Computed values

Formula, Space group, Case, Functional, Remark, Substitution energy [eV]
Sr9In3O2, "P-3m1, trigonal", "Ca_Sr defect (12-fold site), site fraction 1/18", HSE06, -, -0.2
Cu2CdSiS4, Pmn21, "Rh substituting for Cu, 1 in 8", r2SCAN, -, 1.6
LuMn6Sn6, "P6/mmm, hexagonal", "Pb_Sn defect (site 2 of 3), site fraction 1/18", PET-OMat-S (machine-learned potential), -, 0.8
chalcopyrite CdGeAs2, I-42d, "Li substituting for Cd, 1 in 8", r2SCAN, -, 0.0
LaIr3Ni2, P6/mmm, "Pd substituting for Ni, 1 in 12", HSE06, doubtful: it includes the strain energy of another functional's geometry, 0.0
Sn5Ge7, "P-4m2, tetragonal", "B_Ge defect (site 4 of 4), site fraction 1/14", MACE-MPA-0 (machine-learned potential), -, 1.1
CsMg2Cd2As3, "Pmmm, orthorhombic", "Ag_Cd defect, site fraction 1/8", PBEsol, -, 0.7
Ti6RuAlC4, P-6m2, "Si substituting for Al, 1 in 4", r2SCAN+D3(BJ)-ATM, -, -0.4
Mg2Th, "Fd-3m, cubic", "K_Th defect, site fraction 1/8", PBEsol, -, 1.2
B20 RuGe, P213, "Ti substituting for Ru, 1 in 16", HSE06, doubtful: it includes the strain energy of another functional's geometry, 0.1
Mg2TiIn3S8, "R-3m, rhombohedral", "Bi_Mg defect, site fraction 1/4", r2SCAN, doubtful: it includes the strain energy of another functional's geometry, 3.9
Ta3Sn, Pm-3n, "Be substituting for Sn, 1 in 8", HSE06, -, 1.6
Sr4Nb3O10, I4/mmm, "Y substituting for Sr (9-fold site), 1 in 8", r2SCAN+SOC, doubtful: it includes the strain energy of another functional's geometry, 1.0
Co3Al, Fm-3m, "Cu substituting for Co (next to 4 Al and 4 Co), 1 in 24", r2SCAN, -, 0.5
BaZn5, Cmcm, "Cd substituting for Zn (site 2 of 3), 1 in 20", r2SCAN+D4, -, 0.3
VMo2TaS8, "Pmm2, orthorhombic", "Nb_Mo defect (site 2 of 2), site fraction 1/4", r2SCAN+rVV10, -, -0.6
Ti2Sn, "P6_3/mmc, hexagonal", "Ca_Sn defect, site fraction 1/12", PET-OMAD-S (machine-learned potential), -, 3.7
Sr2Zn2As3, "C2/m, monoclinic", "Ag_Zn defect (site 1 of 2), site fraction 1/12", PBEsol, -, 0.5
CaSiN2, I-42d, "Ge substituting for Si, 1 in 16", r2SCAN+D3(BJ)-ATM, doubtful: it includes the strain energy of another functional's geometry, 2.6
distrontium cuprate (Sr2CuO3), "Immm, orthorhombic", "Bi_Cu defect, site fraction 1/5", PBEsol, -, 1.1
AgIn3Sn2S8, "R3m, rhombohedral", "Pb_Sn defect (6-fold site), site fraction 1/4", PET-OMAD-S (machine-learned potential), -, 0.1
ZrTaMo2S8, Pmm2, "Bi substituting for Mo (site 1 of 2), 1 in 4", rVV10, -, 3.5
HfZr4Co5, P4/mmm, "Sc substituting for Zr (site 1 of 2), 1 in 16", MACE-MPA-0 (machine-learned potential), -, -0.3
half-Heusler ZrPdGe, "F-43m, cubic", "Sc_Zr defect, site fraction 1/8", MS2, doubtful: it includes the strain energy of another functional's geometry, 0.3